Relaxed structures from a DFT study of Sb on Si's site near the interface of SiO2 on Si3N4

They can include metastable forms and reference structures, such as a clean host or a free molecule. Learned potentials proposed many of the starting structures, and made any amorphous part.

A periodic cell (H11N81O75SbSi96, charge +1), relaxed in r2SCAN:
264
Lattice="11.3 0 0 0 11.3 0 0.0291 0.0511 25.4063" pbc="T T T"
O 8.476 8.9 0.062
O 6.329 10.176 0.142
O 9.03 5.915 0.343
N 1.866 6.532 0.313
Si 6.932 8.675 0.277
Si 3.238 9.774 0.298
O 10.569 10.618 0.315
N 10.756 7.873 0.414
Si 9.629 2.233 0.656
O 4.973 5.915 0.708
O 11.107 2.904 0.847
N 4.224 8.417 0.817
N 1.701 9.3 0.861
Si 1.143 1.938 1.009
Si 6.133 4.814 1.061
N 3.799 11.178 1.083
Si 3.503 3.783 1.241
N 8.331 3.109 1.279
Si 5.531 10.947 1.284
Si 10.034 6.625 1.397
O 2.562 2.501 1.521
N 6.285 1.073 1.611
N 5.104 3.526 1.7
N 9.267 0.86 1.813
N 6.638 7.979 1.834
Si 1.559 6.123 1.93
Si 10.63 11.127 1.896
N 11.239 5.504 1.955
Si 7.793 1.615 2.079
N 0.687 0.874 2.227
N 2.734 4.922 2.245
N 7.119 5.301 2.402
Si 5.06 8.458 2.397
Si 1.328 9.199 2.566
Si 5.536 2.183 2.724
Si 8.06 3.916 2.786
N 10.998 9.756 2.842
N 5.233 10.096 2.804
N 9.175 7.108 2.884
Si 3.772 11.045 2.885
Si 7.415 6.934 2.954
N 1.515 7.538 3.033
H 10.287 9.04 2.956
N 7.092 2.58 3.404
Si 11.011 4.617 3.426
H 3.603 6.974 3.484
N 2.405 10.188 3.501
N 4.311 1.295 3.615
N 0.915 3.423 3.692
N 9.519 3.856 3.714
N 4.427 7.516 3.689
Si 0.724 1.698 3.831
Si 2.425 4.235 3.8
H 9.736 1.871 4.094
N 10.477 1.285 4.444
Si 9.682 6.718 4.531
N 11.191 5.996 4.607
N 6.846 7.382 4.576
N 2.458 5.67 4.667
Si 1.372 6.914 4.698
N 1.975 1.142 4.898
N 3.459 3.528 4.964
Si 3.538 1.867 5.109
N 8.458 5.552 5.095
Si 1.907 10.714 5.098
H 7.421 2.47 5.208
Si 5.262 7.214 5.162
Si 9.053 4.018 5.446
N 0.34 10.407 5.662
Si 10.292 0.308 5.779
N 9.291 7.772 5.844
Si 3.321 4.992 5.933
Si 7.808 6.84 5.921
N 8.084 2.71 5.954
N 4.881 5.667 6.01
N 1.878 7.688 6.184
N 3.089 10.139 6.23
N 8.931 10.677 6.27
H 10.893 4.979 6.364
H 5.565 10.679 6.405
N 10.2 4.293 6.64
N 5.085 8.276 6.556
N 4.188 1.536 6.68
Si 3.373 8.519 6.792
Si 9.313 9.08 6.895
Si 4.297 11.13 6.967
N 10.754 0.852 7.307
N 2.282 5.162 7.34
Si 5.803 5.267 7.43
N 7.02 6.546 7.393
Si 0.375 10.638 7.374
Si 7.486 2.485 7.549
N 6.078 3.54 7.642
Si 1.834 6.788 7.728
N 7.716 9.153 7.747
Si 7.998 10.893 7.753
N 6.812 0.866 7.916
Si 6.348 8.131 7.861
N 10.778 9.284 7.946
N 1.647 0.203 8.147
Si 4.69 2.55 8.091
Si 10.269 3.79 8.239
N 0.603 3.154 8.265
N 3.174 7.683 8.315
Si 0.546 1.491 8.413
N 8.944 2.71 8.502
Si 1.973 4.063 8.62
N 4.231 10.84 8.694
N 4.908 5.542 8.844
N 3.282 3.09 8.882
N 0.59 6.949 8.931
Si 5.679 0.367 9.24
N 8.895 11.166 9.193
Si 0.249 8.604 9.304
Si 4.303 7.014 9.445
Si 2.609 10.962 9.441
N 5.627 8.143 9.467
Si 9.414 1.467 9.599
N 10.231 4.855 9.581
H 5.28 4.981 9.604
N 5.112 1.858 9.711
N 1.704 9.543 9.876
N 11.099 1.276 9.976
H 9.38 4.829 10.123
N 1.723 4.836 10.153
Si 0.254 5.738 10.199
N 6.482 10.641 10.3
Si 3.58 2.296 10.422
N 2.426 0.991 10.673
Si 8.067 11.174 10.684
N 10.903 8.684 10.893
Si 5.873 9.135 10.851
N 8.443 1.579 10.99
N 3.87 6.497 11.042
H 8.794 7.044 11.037
Si 0.656 0.87 11.384
Si 2.932 5.022 11.353
Si 1.173 9.216 11.474
N 3.678 3.478 11.718
N 11.168 6.249 11.835
Si 9.969 7.536 11.769
O 7.045 8.736 11.942
N 4.469 9.179 11.917
N 8.711 10.755 12.246
Si 3.764 7.643 12.329
N 0.944 10.683 12.284
N 2.034 8.014 12.41
Si 9.083 1.173 12.504
N 10.784 1.608 12.612
O 2.231 5.411 12.782
Si 1.149 6.61 12.936
O 5.607 4.739 12.979
Si 7.438 9.939 13.012
N 6.09 11.068 13.041
Si 4.523 3.535 13.271
N 9.602 8.148 13.33
Si 4.606 10.256 13.318
H 10.178 8.96 13.535
O 3.259 11.142 13.529
O 5.402 2.239 13.607
O 8.045 1.641 13.689
N 4.642 7.06 13.781
Si 1.696 10.762 13.809
Si 6.51 1.149 13.967
Si 5.985 5.96 13.971
O 7.443 6.734 13.966
Si 0.109 1.906 14.153
O 1.179 3.108 14.217
O 0.829 6.878 14.518
Si 8.408 7.943 14.541
O 0.918 0.584 14.641
O 3.597 3.738 14.636
O 1.506 9.437 14.686
N 7.563 9.444 14.663
N 4.835 9.561 14.907
O 10.257 2.206 15.229
Si 4.499 7.937 15.267
Si 2.239 3.31 15.439
O 6.119 5.17 15.402
O 6.394 0.539 15.485
Si 1.513 8.026 15.456
Si 6.276 10.199 15.636
O 3.029 7.646 15.861
O 9.128 7.795 15.983
O 2.389 1.896 16.284
O 5.607 7.429 16.375
O 1.548 4.404 16.482
Si 10.228 2.03 16.827
O 10.494 5.795 16.831
Si 6.307 6.004 16.771
O 0.777 8.247 16.874
O 8.707 1.676 17.178
Si 9.302 6.803 17.241
O 0.039 0.957 17.294
O 7.823 6.12 17.342
O 6.132 9.974 17.25
Si 1.649 0.906 17.392
Si 0.225 4.698 17.414
O 1.947 10.583 17.5
O 10.635 3.375 17.598
O 5.495 5.22 17.902
Si 1.177 9.26 18.084
O 4.638 2.819 18.348
Si 7.936 1.827 18.576
Si 5.808 10.787 18.615
O 6.81 0.721 18.704
O 7.22 3.28 18.737
O 9.672 7.505 18.676
O 11.065 9.726 18.732
O 4.356 0.188 18.789
O 2.222 1.577 18.767
Si 5.732 3.924 18.814
O 0.588 5.179 18.916
Si 3.795 1.671 19.126
O 2.023 8.367 19.188
Si 9.965 8.855 19.541
O 9.031 1.474 19.707
O 8.544 9.584 19.764
O 6.002 9.831 19.922
O 5.495 4.499 20.317
O 3.778 6.571 20.291
Si 0.686 4.985 20.507
Si 2.44 7.492 20.493
O 3.917 2.185 20.672
O 1.796 3.821 20.725
Si 7.341 9.826 20.834
O 1.288 6.429 21.03
O 10.602 8.762 21.052
Si 8.898 0.977 21.239
Si 4.748 5.626 21.184
O 10.62 4.505 21.296
Si 3.056 3.234 21.525
O 7.604 11.306 21.492
O 10.174 0.066 21.635
O 2.836 8.523 21.689
O 8.826 2.413 22.008
O 5.806 6.479 22.025
O 7.272 8.67 21.973
Si 10.802 9.972 22.142
O 3.773 4.635 22.163
Si 9.972 3.486 22.43
O 1.075 10.31 22.411
O 2.582 2.365 22.78
O 11.157 2.464 22.879
Si 6.856 7.383 22.875
Si 2.18 9.264 22.953
O 8.133 6.451 23.249
O 10.116 9.443 23.506
Si 1.254 2.643 23.618
O 1.148 4.346 23.748
O 9.354 4.278 23.708
O 3.864 6.816 23.849
O 1.319 8.127 23.764
O 3.221 9.871 24.049
Sb 2.573 5.488 24.242
Si 8.361 5.343 24.429
N 6.225 7.818 24.413
H 9.486 1.783 24.702
O 1.399 1.622 24.853
O 3.502 4.063 25.033
O 6.934 4.771 25
Si 10.003 9.299 25.105
Si 4.806 7.263 25.158
Si 1.099 8.04 25.371

A periodic cell (H11N81O75SbSi96, net moment 1 μB), relaxed in r2SCAN:
264
Lattice="11.3 0 0 0 11.3 0 0.0291 0.0511 25.4063" pbc="T T T"
O 8.463 8.924 0.044
O 6.33 10.2 0.149
O 9.043 5.909 0.342
N 1.855 6.585 0.321
Si 6.924 8.691 0.278
Si 3.23 9.795 0.304
O 10.548 10.635 0.35
N 10.739 7.906 0.433
Si 9.608 2.21 0.68
O 5.016 6.004 0.782
N 4.232 8.457 0.823
O 11.072 2.862 0.911
N 1.694 9.34 0.885
Si 1.122 1.907 0.99
Si 3.475 3.854 1.134
Si 6.115 4.848 1.061
N 3.79 11.202 1.088
N 8.316 3.101 1.284
Si 5.521 10.964 1.286
O 2.541 2.548 1.374
Si 10.037 6.634 1.394
N 6.264 1.098 1.607
N 5.069 3.558 1.664
N 9.243 0.852 1.862
Si 1.562 6.142 1.909
N 6.656 8.026 1.857
Si 10.624 11.134 1.929
N 11.239 5.518 1.958
Si 7.769 1.621 2.1
N 2.731 4.938 2.235
N 0.697 0.873 2.257
N 7.123 5.315 2.403
Si 5.061 8.484 2.391
Si 1.328 9.214 2.581
Si 5.501 2.227 2.689
Si 8.05 3.926 2.777
N 5.226 10.123 2.816
Si 7.415 6.95 2.948
N 9.176 7.109 2.892
N 10.995 9.764 2.875
Si 3.763 11.066 2.879
N 1.51 7.552 3.044
H 10.291 9.039 2.962
N 7.057 2.608 3.405
Si 11.016 4.616 3.41
H 3.613 6.989 3.473
N 2.407 10.202 3.517
N 4.282 1.328 3.596
N 0.929 3.431 3.691
N 9.518 3.859 3.705
N 4.43 7.537 3.691
Si 0.73 1.711 3.835
Si 2.441 4.252 3.777
H 9.734 1.851 4.073
N 10.486 1.309 4.466
Si 9.686 6.711 4.529
N 11.194 5.99 4.614
N 6.851 7.381 4.585
N 2.464 5.68 4.666
Si 1.371 6.918 4.688
N 1.971 1.155 4.924
N 3.463 3.54 4.962
Si 3.535 1.881 5.1
N 8.466 5.546 5.111
Si 1.91 10.726 5.102
H 7.41 2.482 5.199
Si 5.265 7.221 5.155
Si 9.059 4.007 5.431
N 0.343 10.412 5.671
Si 10.297 0.313 5.782
N 9.295 7.769 5.848
N 8.08 2.706 5.946
Si 3.322 4.997 5.925
Si 7.812 6.835 5.922
N 4.881 5.676 6.013
N 1.878 7.689 6.187
N 3.086 10.143 6.24
H 10.916 4.94 6.335
N 8.936 10.678 6.271
H 5.567 10.682 6.403
N 10.217 4.263 6.623
N 5.085 8.28 6.558
N 4.192 1.54 6.678
Si 3.372 8.521 6.789
Si 9.313 9.078 6.89
Si 4.298 11.134 6.963
N 10.75 0.85 7.319
N 2.285 5.163 7.34
Si 5.805 5.27 7.425
N 7.023 6.548 7.398
Si 0.375 10.638 7.378
Si 7.487 2.486 7.539
N 6.081 3.542 7.642
Si 1.837 6.789 7.721
N 7.717 9.156 7.748
Si 8.001 10.892 7.75
N 6.816 0.866 7.916
Si 6.347 8.132 7.855
N 10.778 9.285 7.951
Si 4.693 2.551 8.084
N 1.648 0.203 8.152
Si 10.274 3.785 8.226
N 0.609 3.151 8.271
N 3.175 7.683 8.316
Si 0.549 1.489 8.415
N 8.943 2.711 8.5
Si 1.978 4.063 8.616
N 4.235 10.843 8.693
N 4.911 5.54 8.843
N 3.285 3.089 8.882
N 0.596 6.949 8.932
Si 5.682 0.37 9.237
N 8.895 11.166 9.194
Si 0.253 8.601 9.301
Si 4.305 7.013 9.438
Si 2.615 10.96 9.438
N 5.628 8.142 9.466
Si 9.417 1.467 9.594
N 10.236 4.851 9.571
H 5.283 4.979 9.602
N 5.117 1.86 9.71
N 1.71 9.54 9.876
N 11.102 1.273 9.979
H 9.373 4.851 10.093
N 1.724 4.832 10.152
Si 0.257 5.736 10.192
N 6.482 10.644 10.302
Si 3.584 2.293 10.418
N 2.432 0.987 10.675
Si 8.068 11.175 10.682
Si 5.875 9.135 10.846
N 10.909 8.682 10.893
N 8.448 1.578 10.99
N 3.872 6.492 11.036
H 8.799 7.045 11.04
Si 2.934 5.018 11.349
Si 0.661 0.863 11.381
Si 1.18 9.21 11.471
N 3.677 3.472 11.718
N 11.171 6.245 11.832
Si 9.976 7.535 11.768
O 7.046 8.735 11.938
N 4.471 9.175 11.913
N 8.711 10.752 12.244
Si 3.768 7.636 12.321
N 0.951 10.676 12.284
N 2.039 8.008 12.408
Si 9.086 1.168 12.503
N 10.789 1.596 12.609
O 2.234 5.405 12.78
Si 1.153 6.604 12.933
O 5.611 4.732 12.958
Si 7.441 9.934 13.011
N 6.091 11.061 13.041
Si 4.526 3.531 13.267
N 9.614 8.149 13.33
Si 4.61 10.246 13.316
H 10.189 8.961 13.535
O 3.263 11.131 13.532
O 5.406 2.235 13.608
O 8.045 1.633 13.689
N 4.653 7.049 13.766
Si 1.701 10.747 13.81
Si 6.003 5.955 13.943
O 7.455 6.737 13.928
Si 6.511 1.141 13.969
Si 0.117 1.889 14.148
O 1.197 3.083 14.207
O 0.83 6.869 14.515
Si 8.415 7.936 14.537
O 0.919 0.566 14.64
O 3.602 3.734 14.636
O 1.511 9.422 14.686
N 7.568 9.437 14.663
N 4.84 9.544 14.901
O 10.262 2.191 15.217
Si 4.508 7.918 15.256
Si 2.246 3.288 15.439
O 6.167 5.158 15.362
O 6.39 0.527 15.484
Si 1.519 8.012 15.459
Si 6.275 10.186 15.64
O 3.039 7.624 15.845
O 9.122 7.762 15.98
O 2.408 1.873 16.277
O 5.618 7.403 16.355
O 1.53 4.367 16.478
Si 6.314 5.973 16.749
Si 10.229 1.992 16.813
O 10.494 5.776 16.848
O 0.796 8.229 16.881
O 8.717 1.589 17.148
O 6.117 9.956 17.249
O 0.057 0.94 17.277
Si 9.299 6.785 17.254
Si 1.666 0.885 17.392
Si 0.211 4.659 17.423
O 7.816 6.103 17.355
O 1.96 10.563 17.495
O 10.596 3.349 17.579
O 5.462 5.152 17.816
Si 1.204 9.236 18.099
O 4.632 2.791 18.417
Si 7.937 1.79 18.539
O 7.233 3.251 18.63
Si 5.801 10.762 18.625
O 6.8 0.699 18.688
O 9.675 7.495 18.679
O 11.089 9.697 18.745
O 4.348 0.158 18.809
O 2.22 1.558 18.767
Si 5.754 3.904 18.785
O 0.592 5.099 18.923
Si 3.784 1.636 19.178
O 2.074 8.357 19.185
Si 9.974 8.842 19.558
O 9.025 1.468 19.682
O 8.55 9.57 19.759
O 6.013 9.806 19.922
O 5.639 4.554 20.255
O 3.803 6.547 20.31
Si 0.702 4.964 20.524
Si 2.47 7.475 20.506
O 3.869 2.1 20.731
O 1.812 3.816 20.787
Si 7.352 9.812 20.841
O 1.277 6.436 20.975
O 10.597 8.754 21.07
Si 8.899 0.979 21.221
Si 4.81 5.592 21.173
O 10.634 4.517 21.325
O 7.604 11.305 21.471
O 10.172 0.059 21.591
Si 3.068 3.204 21.591
O 2.824 8.514 21.704
O 8.822 2.414 21.982
O 5.833 6.48 22.023
O 7.287 8.67 21.985
O 3.92 4.53 22.081
Si 10.812 9.985 22.142
Si 9.984 3.466 22.439
O 1.088 10.33 22.367
O 11.167 2.419 22.809
O 2.554 2.42 22.885
Si 6.857 7.383 22.9
Si 2.175 9.282 22.962
O 8.146 6.455 23.26
O 10.117 9.503 23.515
Si 1.183 2.577 23.711
O 9.334 4.252 23.706
O 1.26 8.217 23.791
O 3.854 6.876 23.882
Sb 2.385 5.554 24.113
O 3.208 9.908 24.054
O 1.014 4.105 24.277
Si 8.361 5.337 24.433
N 6.231 7.826 24.43
H 9.472 1.755 24.725
O 1.259 1.438 24.863
O 3.549 4.287 24.982
O 6.931 4.785 25.009
Si 4.774 7.273 25.148
Si 9.993 9.325 25.114
Si 1.089 8.075 25.399

A periodic cell (H11N81O75SbSi96, charge -1), relaxed in r2SCAN:
264
Lattice="11.3 0 0 0 11.3 0 0.0291 0.0511 25.4063" pbc="T T T"
O 8.457 8.96 0.043
O 6.329 10.225 0.157
O 9.032 5.926 0.35
N 1.827 6.596 0.299
Si 6.92 8.711 0.281
Si 3.219 9.81 0.307
N 10.724 7.934 0.442
O 10.535 10.658 0.375
Si 9.586 2.198 0.71
O 5.033 6.062 0.802
N 4.238 8.49 0.825
N 1.685 9.357 0.893
Si 1.106 1.919 0.992
O 11.027 2.836 1.013
Si 3.443 3.891 1.064
Si 6.091 4.875 1.05
N 3.777 11.219 1.093
O 2.534 2.564 1.346
N 8.289 3.094 1.288
Si 5.506 10.979 1.288
Si 10.034 6.652 1.391
N 6.238 1.118 1.607
N 5.04 3.585 1.639
N 9.213 0.843 1.902
Si 1.557 6.152 1.871
N 6.663 8.06 1.871
N 11.227 5.534 1.959
Si 10.618 11.146 1.951
Si 7.741 1.624 2.117
N 2.721 4.951 2.221
N 0.7 0.878 2.28
N 7.112 5.329 2.4
Si 5.057 8.505 2.383
Si 1.321 9.222 2.581
Si 5.468 2.262 2.666
Si 8.03 3.935 2.768
N 5.216 10.143 2.826
Si 7.41 6.963 2.94
N 9.17 7.117 2.899
N 10.99 9.774 2.896
Si 3.75 11.081 2.875
N 1.5 7.562 3.042
H 10.288 9.044 2.958
N 7.023 2.63 3.411
Si 11.01 4.619 3.393
H 3.613 7.002 3.458
N 2.402 10.21 3.525
N 4.26 1.348 3.589
N 0.927 3.445 3.698
N 9.506 3.868 3.695
N 4.425 7.553 3.688
Si 0.727 1.726 3.836
Si 2.442 4.267 3.754
H 9.721 1.818 4.039
N 10.483 1.336 4.486
Si 9.682 6.711 4.526
N 11.189 5.991 4.618
N 6.848 7.383 4.589
N 2.463 5.69 4.66
Si 1.364 6.923 4.67
N 1.959 1.167 4.942
N 3.458 3.551 4.956
Si 3.526 1.893 5.091
N 8.466 5.546 5.126
Si 5.259 7.229 5.145
Si 1.903 10.738 5.098
H 7.394 2.497 5.187
Si 9.057 4.002 5.415
N 0.337 10.42 5.677
Si 10.294 0.322 5.782
N 8.068 2.709 5.939
Si 3.315 5.003 5.912
Si 7.807 6.837 5.921
N 9.29 7.772 5.852
N 4.873 5.685 6.013
N 1.872 7.694 6.183
N 3.076 10.151 6.246
H 10.931 4.909 6.306
N 8.931 10.686 6.271
H 5.56 10.69 6.403
N 10.226 4.242 6.605
N 5.078 8.287 6.556
N 4.186 1.549 6.676
Si 3.363 8.526 6.779
Si 9.307 9.083 6.885
Si 4.289 11.143 6.957
N 10.741 0.853 7.326
N 2.28 5.168 7.337
Si 5.798 5.279 7.419
N 7.017 6.555 7.401
Si 0.369 10.643 7.378
Si 7.481 2.493 7.529
N 6.075 3.55 7.642
Si 1.832 6.794 7.71
N 7.709 9.164 7.748
Si 7.995 10.898 7.744
Si 6.339 8.139 7.846
N 6.812 0.872 7.915
N 10.77 9.292 7.954
Si 4.687 2.558 8.076
N 1.643 0.208 8.155
Si 10.271 3.788 8.211
N 0.605 3.155 8.276
N 3.168 7.689 8.312
Si 0.545 1.494 8.413
N 8.937 2.719 8.496
Si 1.974 4.07 8.609
N 4.231 10.851 8.692
N 4.905 5.545 8.841
N 3.28 3.096 8.88
N 0.594 6.955 8.93
Si 5.677 0.378 9.231
N 8.888 11.171 9.191
Si 0.251 8.606 9.296
Si 4.298 7.019 9.43
Si 2.613 10.965 9.434
N 5.621 8.149 9.463
Si 9.414 1.472 9.585
N 10.232 4.858 9.558
H 5.285 4.989 9.6
N 5.112 1.867 9.708
N 1.709 9.545 9.873
N 11.097 1.276 9.977
H 9.361 4.867 10.07
N 1.717 4.836 10.15
Si 0.252 5.741 10.184
N 6.474 10.653 10.301
Si 3.579 2.299 10.412
N 2.429 0.991 10.675
Si 8.061 11.182 10.677
Si 5.87 9.142 10.838
N 10.908 8.687 10.89
N 8.445 1.584 10.986
N 3.867 6.496 11.031
H 8.794 7.056 11.042
Si 2.929 5.023 11.343
Si 0.66 0.864 11.375
Si 1.179 9.213 11.466
N 3.671 3.478 11.714
N 11.166 6.249 11.829
Si 9.976 7.543 11.767
O 7.041 8.742 11.933
N 4.467 9.178 11.911
N 8.706 10.757 12.24
Si 3.766 7.639 12.314
N 0.952 10.677 12.282
N 2.037 8.01 12.404
Si 9.083 1.173 12.497
N 10.787 1.594 12.603
O 2.23 5.409 12.775
O 5.609 4.735 12.946
Si 1.149 6.608 12.93
Si 7.436 9.939 13.008
N 6.086 11.065 13.038
Si 4.521 3.538 13.261
N 9.617 8.158 13.33
Si 4.608 10.246 13.314
H 10.19 8.973 13.531
O 3.264 11.133 13.532
O 5.401 2.241 13.605
O 8.038 1.638 13.681
N 4.657 7.051 13.756
Si 1.702 10.745 13.806
Si 6.011 5.961 13.926
O 7.46 6.75 13.903
Si 6.505 1.145 13.965
Si 0.115 1.881 14.141
O 1.191 3.077 14.201
O 0.828 6.872 14.513
Si 8.415 7.941 14.534
O 0.919 0.562 14.637
O 3.595 3.742 14.629
O 1.517 9.419 14.681
N 7.566 9.442 14.661
N 4.841 9.543 14.897
O 10.248 2.165 15.199
Si 4.512 7.915 15.248
O 6.198 5.161 15.338
Si 2.24 3.287 15.435
O 6.383 0.53 15.479
Si 1.522 8.011 15.461
Si 6.271 10.19 15.643
O 3.043 7.616 15.833
O 9.113 7.756 15.979
O 2.416 1.873 16.267
O 5.624 7.397 16.34
O 1.512 4.358 16.467
Si 6.319 5.964 16.736
Si 10.217 1.977 16.799
O 10.5 5.792 16.866
O 0.808 8.234 16.883
O 8.716 1.544 17.137
O 6.109 9.96 17.25
O 0.066 0.952 17.27
Si 9.296 6.792 17.266
Si 1.675 0.891 17.391
Si 0.197 4.646 17.425
O 7.812 6.105 17.361
O 10.547 3.356 17.533
O 1.966 10.569 17.481
O 5.441 5.121 17.759
Si 1.23 9.238 18.107
Si 7.936 1.787 18.526
O 4.628 2.798 18.477
O 7.235 3.249 18.572
Si 5.797 10.765 18.635
O 6.793 0.704 18.685
O 9.67 7.511 18.683
O 4.343 0.158 18.813
O 2.22 1.565 18.763
Si 5.766 3.915 18.777
O 11.113 9.689 18.757
O 0.592 5.019 18.927
Si 3.776 1.63 19.215
O 2.135 8.378 19.167
Si 9.983 8.853 19.574
O 9.02 1.492 19.674
O 8.559 9.588 19.754
O 6.025 9.814 19.928
O 5.735 4.634 20.209
O 3.806 6.531 20.34
Si 0.727 4.966 20.538
Si 2.486 7.482 20.507
O 3.835 2.042 20.774
O 1.862 3.85 20.819
O 1.243 6.482 20.878
Si 7.367 9.827 20.85
O 10.591 8.773 21.087
Si 8.914 1.003 21.218
Si 4.849 5.586 21.181
O 10.659 4.531 21.342
O 7.618 11.327 21.465
O 10.188 0.079 21.565
Si 3.09 3.192 21.645
O 2.81 8.528 21.703
O 8.85 2.433 21.982
O 4.054 4.448 22.047
O 5.851 6.503 22.024
O 7.301 8.69 21.993
Si 10.824 10.015 22.151
O 1.101 10.357 22.345
Si 10.014 3.481 22.463
O 11.2 2.448 22.824
O 2.549 2.431 22.938
Si 6.861 7.403 22.919
Si 2.172 9.3 22.97
O 8.154 6.472 23.263
O 10.107 9.568 23.523
O 9.338 4.268 23.714
Si 1.183 2.57 23.8
O 1.21 8.293 23.801
O 3.825 6.945 23.897
Sb 2.268 5.568 23.987
O 3.201 9.939 24.057
Si 8.358 5.353 24.436
N 6.241 7.844 24.443
O 1.045 3.967 24.546
H 9.474 1.746 24.751
O 1.202 1.357 24.896
O 3.557 4.39 24.946
O 6.928 4.8 25.009
Si 4.749 7.294 25.128
Si 9.989 9.354 25.121
Si 1.082 8.084 25.403
